Calculated properties

Within DFT-PBEsol, the (100) surface of Nb₂VN₃ in Pmn2₁ (thickness t = 7.3 Å) is found to have a work function of 3.74 eV. ordered In₀.₂Ga₀.₈N in C2/m was studied in DFT-PBEsol, where its volume equals 10.0 Å³/atom.